DFT results

1. zinc blende GaP, complex formed by magnesium replacing gallium and the phosphorus vacancy, charge -3, spin 1/2, about Cs symmetry, nucleus: P with 4 Ga at 2.33 to 2.43 Å, 2.43 Å from the atom with the most spin, mean of 2 alike: DD-PBE0 on HSE06 geometries (remark: the isotropic part lacks core polarization) A_iso(³¹P) 64.1 MHz, dipolar ³¹P hyperfine coupling T (A∥ = A_iso + 2T) 7.53 MHz
2. the reaction cyclo[CH2CH2CH2CH2CH2CH2]* → cyclo[CH2CH2CH2CH2CH2CH]* + H* on Si/Ti-terminated C54-TiSi2(131) (axes a < b < c): harmonic transition-state theory on rev-vdW-DF2 (remark: this method missed its lab check on barriers) log₁₀ of the forward rate constant k_f (s⁻¹) at 200 °C 4.5, log₁₀ of the forward rate constant k_f (s⁻¹) at 300 °C 5.9, log₁₀ of the forward rate constant k_f (s⁻¹) at 400 °C 6.8, log10 of the reverse reaction rate per site in s⁻¹ at unit coverages and 300 °C 7.7, base-10 logarithm of the reactive sticking coefficient at 300 °C -3.2
3. hydroxylated monoclinic HfO2(-111), with 2.3 terminal OH and 2.3 bridging OH per nm², reaction O-H* + SiH(NMe2)3 → O-SiH(NMe2)2* + HNMe2 (first ligand exchange), slab area 1.31 nm² per cell: transition-state theory on rev-vdW-DF2//r2SCAN+rVV10 (remark: r2SCAN+rVV10 missed its lab check on barriers; a higher saddle may lie on the way) log10 of the rate constant (s⁻¹) for reaction from the adsorbed state at 100 °C 6.0, log10 of the rate constant (s⁻¹) for reaction from the adsorbed state at 200 °C 7.3, log10 of the rate constant (s⁻¹) for reaction from the adsorbed state at 300 °C 8.1, log10 of the rate constant (s⁻¹) for reaction from the adsorbed state at 400 °C 8.7
4. a-In-Zn-O (cation ratio In:Zn = 1:2), O atom (bonded to 2 In and 2 Zn; 3.08 Å from the defect) at interstitial H (charge -1; as H on metal; nearest metals Zn at 1.6 Å, Zn at 1.7 Å, In at 2.8 Å, Zn at 2.8 Å and Zn at 3.3 Å): HSE06 on r2SCAN geometries (remark: such values missed their lab check; a learned potential made the glass; usually not the lowest form at this charge) ¹⁷O quadrupole coupling C_Q (eQV_zz/h) 3.00 MHz
5. the reaction WF6(g) + 2 (CH3)2NNH2(g) → W(s) + 2 CH3NCH2(g) + N2(g) + 6 HF(g): ωB97M-V with measured sublimation enthalpies (remark: this method missed its lab check) enthalpy change of the reaction at 298 K 2.09 eV
6. gaseous Mo(N(CH3)2)Br3: ωB97X-D3(BJ) net dipole moment 5.34 D
7. a-Ga-Zn-O (cation ratio Ga:Zn = 1:1), Zn atom (with a share of the trapped electrons; neighbours O at 2.00, 2.09 and 2.17 Å; nearest metal Ga at 2.44 Å; 5.45 Å from the defect) at an O vacancy holding one H (charge -1; as H on metal; the missing O was bonded to 2 Ga and 1 Zn; nearest metals Zn at 1.7 Å, Ga at 1.9 Å, Zn at 2.5 Å, Zn at 3.0 Å and Ga at 3.1 Å): r2SCAN (remark: a learned potential made the glass; metals trap two of the electrons; includes a lasting rearrangement of the glass) excess s-electron population in the atomic sphere over that of the same atom in the absence of the defect 0.08
8. Al3Zr (space group I4/mmm, No. 139), free-standing 1.15 nm diameter [100] nanowire, D0₂₃ structure, repeat unit Al18Zr6 (24 atoms), 300 K, transport along the nanowire axis: PBEsol on rescaled r2SCAN geometries (remark: not checked against measurements; functionals differ widely on its moments) Sharvin conductance at a Fermi-level offset of -0.2 eV 3.90 G₀, Sharvin conductance at a Fermi-level offset of -0.1 eV 2.76 G₀, Sharvin conductance at a Fermi-level offset of +0.1 eV 3.83 G₀, Sharvin conductance at a Fermi-level offset of +0.2 eV 4.76 G₀